crystal & method & field gradient Vzz (Cs) [×10²¹ V/m²] & field gradient Vzz (Ag) [×10²¹ V/m²] & field gradient Vzz (Bi) [×10²¹ V/m²] & field gradient Vzz (Cl) [×10²¹ V/m²] & field gradient's asymmetry (Cl) & quadrupole coupling size (Cl) [MHz] \\
\hline
cubic cesium silver bismuth chloride & r2SCAN+rVV10 & 0.00 & 0.00 & 0.00 & 11.7 & 0.00 & 23.2 \\